Computed values

HSE predicts that Sr2Lu6O11 (Fdd2) has a calculated band gap of 4.8 eV.

r²SCAN predicts that LiFe(CN2)2 (Pnnm) has a calculated least direct gap of 0.28 eV.

r²SCAN+rVV10 predicts that MnCu2BeAs (P4/nmm) has a volume of 12 Å³/atom.

GGA-PBE predicts that HfSi (Fm-3m) has a density of 8.93 g/cm³, an energy above competing phases of 251 meV/atom, a cohesive energy of 6.05 eV/atom and a states at Fermi level of 0.25 per eV per atom. As measured, HfSi (FeB type, Pnma) has a density of 10.27 g/cm³.

r²SCAN gives Rh3PdSi4 (R3) a net moment of 0.0 μB/atom.

r²SCAN predicts that ZnAl2S4 (Fd-3m) has a density of 3.27 g/cm³, an energy above competing phases of -27 meV/atom and a cohesive energy of 4.13 eV/atom. As measured, ZnAl2S4 (Fd-3m) has a density of 3.306 g/cm³ (spinel, X-ray density).

DD-RSH-CAM with spin-orbit coupling predicts that (NH4)2(Br3)Br (P-42m) has a calculated band gap of 4.3 eV.

HSE gives La2MnN3 (Immm) a calculated band gap of 0.8 eV.

r²SCAN gives antiperovskite Lu3InN a bulk modulus of 104 GPa.

r²SCAN+U gives Mn2FeF6 (Cmmm) a density of 4.01 g/cm³ and an energy above competing phases of 2 meV/atom.

r²SCAN+rVV10 gives AlCl2F (Immm) an energy of formation of -2.5 eV/atom.

r²SCAN+rVV10 gives Nb9Se (C2/m) an energy of formation of -0.1 eV/atom.